Calculated properties

Re2SSeTe2, Po-on-S substitution in a sheet, site fraction 1/6 by HISS (remark: doubtful: the cell isn't fully relaxed) => E_vac − E_CBM 3.82 eV
monoclinic Ba2MnB2O6 (C2/m, no. 12), (100) surface, 12.5-Å-thick slab by DFT-HSE06 (remark: not the ground state) => E_vac − E_CBM 0.69 eV
monoclinic MgCdSSe (Pm, no. 6), (010) surface, 10.4-Å-thick slab by HSE12 => E_vac − E_CBM 3.49 eV
orthorhombic Ca2PF (Pmmn, no. 59), (010) surface, 10.6-Å-thick slab by MGGAC => E_vac − E_CBM 1.72 eV
monoclinic Cs2Ga2As2O (C2/m, no. 12), (110) surface, 11.4-Å-thick slab by r²SCAN+D4 => E_vac − E_CBM 1.43 eV
monoclinic Rb2WF4Cl2 (C2/m, no. 12), (010) surface, 6.2-Å-thick slab by DFT-r2SCAN => E_vac − E_CBM 2.49 eV
tetragonal CrBO4 (I-4, no. 82), (100) surface, 4.6-Å-thick slab by PBEsol+U => E_vac − E_CBM 6.34 eV
Ge5SSe3Te (R3m), (11-20) surface, 4.0 Å film by DFT-PBEsol => E_vac − E_CBM 4.00 eV
SnGe2 (Imma), (110) surface, 6.0 Å film, hydrogen-capped by r²SCAN+rVV10 => E_vac − E_CBM 3.01 eV
Cs2SnHg2Te4 (C2/m), (010) surface, 9.4 Å film by vdW-DF3-opt2 => E_vac − E_CBM 3.27 eV
monoclinic SrCuInSe3 (P21/m, no. 11), (010) surface, 10.1-Å-thick slab by HISS+SOC => E_vac − E_CBM 3.69 eV
tetragonal BeZn3Te4 (I-42m, no. 121), (100) surface, 14.9-Å-thick slab by r²SCAN+D3(BJ) => E_vac − E_CBM 4.38 eV